First-principles data

DFT-r2SCAN predicts that a Si dangling bond (backed by two Ge and one O) with Al in place of the Si near the interface of HfO2/SiO2 on Si0.75Ge0.25(001) strained to Si (0.4-Å depth in Si0.75Ge0.25 relative to interface 4, where the lower (001) face of Si0.75Ge0.25 meets SiO2) (remark: one site in one model; shallow levels aren't counted) has a lowest-energy charge state over the entire Si0.75Ge0.25 bandgap of 0.00 e.